EV93 predicts that monoclinic ordered Sc2Se1.5S0.5Te (space group C2) (remark: doubtful) has an average ε∞ of 9.963 and a polarization-averaged long-wavelength refractive index of 3.156.
r²SCAN gives monoclinic ordered In0.5Ga0.5Sb0.25As0.75 (space group Cm) a formation energy per atom of -0.35 eV per atom.
r²SCAN predicts that InGaNAs (space group Pmc21) has an atomic volume of 18.7 A^3/atom.
r²SCAN predicts that tetragonal LiBO2 has a Tr(κL)/3 at 300 K of 31.85 W/mK, a lattice thermal conductivity κ⊥ (normal to c) at 300 K of 31.18 W/mK, a c-axis lattice thermal conductivity at 300 K of 33.18 W/mK and an orientation-averaged phonon thermal conductivity at 300 K for isotopically pure material of 32.82 W/mK.
r²SCAN predicts that hexagonal WSi2 (space group P6222) (-0.5% uniaxial strain along [1-100]) has a wavenumber of the lowest-lying optical phonon at the Brillouin zone centre (negative if imaginary) of 161.5 cm⁻¹.
r²SCAN predicts that Ca4H6BrCl (space group C2/m) (+1.5% biaxial strain in the (010) plane) has an atomic volume of 14.8 A^3/atom.
r²SCAN gives orthorhombic PtCuS2 (space group Pmna) an atomic volume of 18.3 A^3/atom.
HSE predicts that SrSnSSe (space group P4/mmm) has a formation energy per atom of -1.29 eV per atom.
SevenNet-0 (machine-learned potential) predicts that tetragonal AgCuAsO4 (space group I-4) (+1.5% shear, axes [100] and [001]) (remark: without LO-TO splitting) has a maximum zone-center phonon frequency (no LO-TO splitting) of 691 cm⁻¹.
HSE gives monoclinic Li2GeSeTe (space group P2_1/m) a calculated direct gap Eg,dir of 1.786 eV.
r2SCAN+D4 predicts that RbO2Cl (space group Cmcm) (+1.8% shear strain between [001] and [100]) (remark: without LO-TO splitting) has a maximum zone-center phonon frequency (no LO-TO splitting) of 831 cm⁻¹.
r2SCAN0 predicts that trigonal B3PAsSb (space group P3m1) has a calculated bandgap energy of 1.86 eV.
SOGGA predicts that tetragonal ordered Sr0.75Ca0.25Br2 (space group I4/mmm) has an atomic volume of 31.5 A^3/atom.
r²SCAN predicts that hexagonal Ni2SnSb (space group P-6m2) (ε_biax = -1.2% in the (0001) plane) has an electrical resistivity at 300 K of 8.8 μΩ·cm.
r²SCAN gives Li2CdSnS4 (space group I-42m) a density ρ of 3.415 g/cm3, a mean distance to the closest neighbouring atom of 2.431 Å, a lattice parameter a of 5.663 Å, a c-axis length of 11.32 Å and a mean bond length between the Li site and its 4 nearest neighbours of 2.425 Å.
r²SCAN gives ZrHfGe2Sb2 (space group P4mm) an atomic volume of 20.9 A^3/atom.
HSE predicts that monoclinic ordered Zr0.5Ti0.5Ta2Mo3 (space group C2/m) has a calculated bandgap energy of 0.00 eV.
Tersoff (force field) gives GeSi3 (space group Cc) an atomic volume of 19.0 A^3/atom.
EAM (force field) gives TiTa4Mo (space group C2/m) (+1.5% uniaxial strain along [100], other dimensions held) a strain energy per atom of 3.210 meV per atom and a uniaxial stress σ (positive in tension) of 3.885 GPa.
HSE gives Na2YScTe4 (space group P2/m) an avg. distance from Na to its 6 NNs of 3.236 Å.
PET-OMAD-S (machine-learned potential) gives tetragonal W2TiAl (space group P4_2/mmc) an atomic volume of 15.3 A^3/atom.
r²SCAN gives tetragonal Au2HgSiTe4 (space group I-42m) a wavenumber of the lowest-lying optical phonon at the Brillouin zone centre (negative if imaginary) of 11.15 cm⁻¹.
PET-OMat-S (machine-learned potential) gives IrPdGeSi (space group Pmn21) a formation energy per atom of -0.52 eV per atom.
MACE-MPA-0 (machine-learned potential) gives V6Mo (space group R-3) (-1.5% biaxial strain in the (0001) plane) a wavenumber of the lowest-lying optical phonon at the Brillouin zone centre (negative if imaginary) of 159.1 cm⁻¹.
r²SCAN predicts that rhombohedral BaSrPtGa (space group R3m) (at p = 2 GPa) has a wavenumber of the lowest-lying optical phonon at the Brillouin zone centre (negative if imaginary) of 55.63 cm⁻¹.
LDA predicts that monoclinic Zr2CuPdAl2 (space group C2/m) has a calculated bandgap energy of 0.00 eV.
GFN1-xTB (tight binding) gives 2H-SiC (uniaxially strained by -3% along [0001]) a strain energy per atom of 14.63 meV per atom and a uniaxial stress σ (positive in tension) of -13.84 GPa.
MGGAC gives orthorhombic ordered Ga0.75Al0.25P0.5Sb0.5 (space group Cmm2) (uniaxially strained by +4.5% along [001]) a calculated bandgap energy of 0.99 eV.
r²SCAN gives tetragonal ordered Sn0.5Si0.5O2 (space group I-4) (ε_biax = +3% in the (001) plane) an atomic volume of 18.5 A^3/atom.
r²SCAN predicts that AlSiP (space group R3m) (+1.5% biaxial strain in the (11-20) plane) has a strain energy per atom of 5.635 meV per atom and a half-trace of the in-plane stress tensor (compression negative) of 2.908 GPa.
SevenNet-0 (machine-learned potential) predicts that CaAs2 (space group C2/m) has a wavenumber of the lowest-lying optical phonon at the Brillouin zone centre (negative if imaginary) of 36.33 cm⁻¹.
r²SCAN gives tetragonal Zr4AgGa (space group I422) (uniaxially strained by -2.4% along [100]) an atomic volume of 20.7 A^3/atom.